Calculated properties

Calculations on an O atom (neighbours Ga at 2.00 Å (which has 5 O), In at 2.11 Å (4 O), Zn at 2.14 Å (4 O), In at 2.26 Å (5 O); 2.76 Å from the defect) at an O vacancy (charge +2; the missing O was bonded to 2 In, 1 Ga and 1 Zn; nearest metals Ga at 2.0 Å, Zn at 2.0 Å, In at 2.2 Å, In at 2.7 Å and In at 2.8 Å) in amorphous InGaZnO<sub>4</sub> with a low mass density of 5.53 g cm⁻³ with LAK ΔSCF on r2SCAN geometries (remark: not checked against measurements; a learned potential made the glass; without the cell's charged background, about 0.2 eV higher per unit of positive charge) yield an O 1s XPS binding energy shift vs. the mean over O atoms in the defect-free film of 0.40 eV.